Calculated properties

Calculations on Ca1 In5 Mg1 [P4/mmm] with r2SCAN yield a permittivity at 633 nm (ε1) of -21 and a permittivity at 633 nm (ε2) of 15.